With r²SCAN+rVV10, we obtain for a C atom (bonded to H, C and N; 1.6 Å above the adsorbate-free surface's top heavy atom) of intact adsorbed imidazole on OH-terminated m-ZrO$_2$(-111) (4.5 bridging OH nm⁻²) (surface concentration Γ = 0.75 nm⁻²) a bond length C-H of 1.08 Å, a bond length C-C of 1.36 Å and a bond length C-N of 1.38 Å.

With r²SCAN+rVV10, we obtain for a C atom (in C6H16N2Zr; bonded to 2 H, N and C; one of 2 alike) of the adsorbed product of the step O-H* + O-Zr(NEtMe)3* → (O)2Zr(NEtMe)2* + HNEtMe (earlier: Zr(NEtMe)4 binds at O-H and loses NEtMe as HNEtMe) on amorphous SiO$_2$ surface with OH at an areal density of 4.1 nm⁻² (surface concentration Γ = 0.69 nm⁻²) (remark: one small patch, and a learned potential made the glass; the surface is metastable, as it has a lower form; the product may have lower forms) a bond length C-H of 1.10 Å, a bond length C-N of 1.46 Å, a bond length C-C of 1.52 Å and a height above the adsorbate-free surface's top heavy atom of -0.3 Å.

Calculations on a C atom (bonded to 3 H and C; one of 2 alike) of intact adsorbed Ru(EtCp)2 on adsorbate-free Cu(100) (surface concentration Γ = 0.99 nm⁻²) with r²SCAN+rVV10 (remark: partly dissociated, with a bond stretched by over 18%) yield a bond length C-H of 1.09 Å, a bond length C-C of 1.52 Å and a height above the adsorbate-free surface's top heavy atom of 3.5 Å.

With r²SCAN+rVV10, we obtain for a C atom (bonded to H and 2 C; C-C 1.38 to 1.41 Å) of intact adsorbed Pt(MeCp)Me3 on bare, unpassivated (110) GaAs (surface concentration Γ = 0.74 nm⁻²) (remark: partly dissociated, with a bond stretched by over 18%) a bond length C-H of 1.08 Å and a height above the adsorbate-free surface's top heavy atom of 3.2 Å.

Calculations on a C atom (in C5H13AlO; bonded to 3 H and C; one of 2 alike) of reacted AlMe2(OiPr) (turned into C5H14AlO2 (with OH from the slab, on Si)) on Si$_{0.5}$Ge$_{0.5}$(100) surface with OH bound to the Si atom and H to the Ge atom of each dimer, on alternating sides of the row (surface concentration Γ = 0.82 nm⁻²) with r²SCAN+rVV10 (remark: one random arrangement of the alloy; other products may be lower) yield a bond length C-H of 1.09 Å, a bond length C-C of 1.51 Å and a height above the adsorbate-free surface's top heavy atom of 0.4 Å.

With r²SCAN+rVV10, we obtain for a C atom (in C2H6Al; bonded to 3 H and Al; C-Al 1.95 Å) of the adsorbed product of the step O-H* + AlMe3 → O-AlMe2* + CH4 on O-terminated TiN(111) (1 ML of O on the sites of the next N layer, with H on one third of the O atoms) (surface concentration Γ = 1.08 nm⁻²) (remark: an idealized termination; the product may have lower forms) a bond length C-H of 1.09 Å and a height above the adsorbate-free surface's top heavy atom of 2.5 Å.

With r²SCAN+rVV10, we obtain for a C atom (bonded to 2 H and 2 C; C-C 1.51 to 1.52 Å) of intact adsorbed BuSH on adsorbate-free W(110) (surface concentration Γ = 0.88 nm⁻²) (remark: at best metastable, as a reacted form is lower) a bond length C-H of 1.10 Å and a height above the adsorbate-free surface's top heavy atom of 3.6 Å.

Calculations on a C atom (in a molecule with no bond to the surface; bonded to 3 H and C) of intact adsorbed EtOH on a-Si$_3$N$_4$ with 4.3 NH$_2$/nm² and 4.3 NH/nm² (surface concentration Γ = 0.86 nm⁻²) with r²SCAN+rVV10 (remark: one small patch, and a learned potential made the glass; the surface is metastable, as it has a lower form) yield a bond length C-H of 1.09 Å, a bond length C-C of 1.52 Å and a height above the adsorbate-free surface's top heavy atom of 1.2 Å.

With r²SCAN+rVV10, we obtain for a C atom (in C2H5; bonded to 3 H and C) of reacted GaEt3 (split into C4H10Ga (on Ge) and C2H5 (on Ge)) on unpassivated germanium (100) in the p(2×2) tilted-dimer structure (surface concentration Γ = 0.78 nm⁻²) (remark: other products may be lower) a bond length C-H of 1.09 Å, a bond length C-C of 1.52 Å and a height above the adsorbate-free surface's top heavy atom of 1.2 Å.

With r²SCAN+rVV10, we obtain for a C atom (in C4H10AlO; bonded to H, O and 2 C) of the adsorbed product of the step O-H* + AlMe2(OiPr) → O-AlMe(OiPr)* + CH4 on amorphous Ta$_2$O$_5$ surface with OH at an areal density of 4.7 nm⁻² (surface concentration Γ = 0.79 nm⁻²) (remark: one small patch, and a learned potential made the glass; the surface is metastable, as it has a lower form; the product may have lower forms) a bond length C-H of 1.10 Å, a bond length C-O of 1.43 Å, a bond length C-C of 1.52 Å and a height above the adsorbate-free surface's top heavy atom of 1.5 Å.

With r²SCAN+rVV10, we obtain for a C atom (in C2H5S; bonded to 2 H, C and S) of reacted EtSH (split into C2H5S (on Y) and H (on O)) on pristine bixbyite-type Y$_2$O$_3$(111) (surface concentration Γ = 0.52 nm⁻²) (remark: other products may be lower) a bond length C-H of 1.09 Å, a bond length C-C of 1.52 Å, a bond length C-S of 1.83 Å and a height above the adsorbate-free surface's top heavy atom of 2.7 Å.

Calculations on a C atom (in C2H5Zn; bonded to 2 H, C and Zn) of the adsorbed product of the step O-H* + ZnEt2 → O-ZnEt* + C2H6 on GaN(0001), with OH on three in four of the top Ga atoms and H2O on the rest (coverage 0.95 per nm²) with r²SCAN+rVV10 (remark: the slab has an unscreened polarization field; the surface is metastable, as it has a lower form; the product may have lower forms) yield a bond length C-H of 1.09 Å, a bond length C-C of 1.53 Å, a bond length C-Zn of 1.95 Å and a height above the adsorbate-free surface's top heavy atom of 3.0 Å.

Calculations on a C atom (in C8H18N2W; bonded to 3 H and C; one of 6 alike) of the adsorbed product of the step O-H* + O-W(NtBu)2(NMe2)* → (O)2W(NtBu)2* + HNMe2 (earlier: W(NtBu)2(NMe2)2 binds at O-H and loses NMe2 as HNMe2) on amorphous InGaZnO$_4$ surface with OH at an areal density of 6.9 nm⁻² (surface concentration Γ = 0.86 nm⁻²) with r²SCAN+rVV10 (remark: one small patch, and a learned potential made the glass; the surface is metastable, as it has a lower form; the product may have lower forms) yield a bond length C-H of 1.09 Å, a bond length C-C of 1.53 Å and a height above the adsorbate-free surface's top heavy atom of 3.6 Å.

With r²SCAN+rVV10, we obtain for a C atom (bonded to H, O and C, and to O of the surface) of intact adsorbed butanal on hydroxylated anatase TiO$_2$(001) surface (4.7 terminal OH/nm²) (surface concentration Γ = 0.78 nm⁻²) (remark: the real surface's full reconstruction is left out; at best metastable, as a reacted form is lower; a bond of the surface opens) a bond length C-H of 1.10 Å, a bond length C-O of 1.38 Å, a bond length C-C of 1.51 Å, a bond length C-O (to the surface) of 1.46 Å and a height above the adsorbate-free surface's top heavy atom of 0.6 Å.

With r²SCAN+rVV10, we obtain for a C atom (in C2H6ClSi; bonded to 3 H and Si; one of 2 alike) of reacted SiMe2Cl2 (split into C2H6ClSi (on Hf and O) and Cl (on Hf)) on clean monoclinic HfO$_2$(-111) surface (surface concentration Γ = 0.76 nm⁻²) (remark: other products may be lower) a bond length C-H of 1.09 Å, a bond length C-Si of 1.84 Å and a height above the adsorbate-free surface's top heavy atom of 2.8 Å.

With r²SCAN+rVV10, we obtain for a C atom (bonded to H and 2 C, and to Ru of the surface; one of 2 alike) of intact adsorbed RuCp2 on bare, unpassivated (110) RuAl (surface concentration Γ = 1.00 nm⁻²) (remark: partly dissociated, with a bond stretched by over 18%; at best metastable, as a reacted form is lower) a bond length C-H of 1.09 Å, a shortest bond length C-C of 1.45 Å, a longest bond length C-C of 1.51 Å, a bond length C-Ru (to the surface) of 2.15 Å and a height above the adsorbate-free surface's top heavy atom of 2.1 Å.